Simulation summary

ordered W₀.₆Mo₀.₄(100) surface (C2/m), film thickness 19.2 Å; revPBE; DOS near EF (about ±0.2 eV) 0.662 states/eV per atom
Li3Ag (P63/mmc), (0001) surface, 7.0 Å film; WC; E_surf 0.8 J/m²
zincblende cadmium selenide(110) surface (F4̄3m), film thickness 10.8 Å; DFT (PBEsol); ionization potential 5.7 eV; vs measured: CdSe (wurtzite, P63mc): ionisation energy 6.62 eV ((110) face, photothreshold)
ordered Ga₀.₅Al₀.₅N (P4̄m2); DFT-LDA; reciprocal of the direction-averaged inverse hole effective mass 0.560 m_e